Computed values

Crystal; Symmetry; Method; Wavelength of the dip in R(λ) [nm]; Reflectivity at the dip wavelength [%]
NiS2Ti; Pnma, No. 62; r²SCAN; 520; 42
Cu2Ge2MgSr; P-3m1, No. 164; r²SCAN; 610; 29